Calculated properties

| crystal | space group | functional | magnetic moment [μ_B/atom] |
|---|---|---|---|
| Te8IBr | P1, no. 1 | rev-vdW-DF2 | 0.00 |
| CuAuI4 | P2/c, no. 13 | hybrid DFT (HSE06) | 0.00 |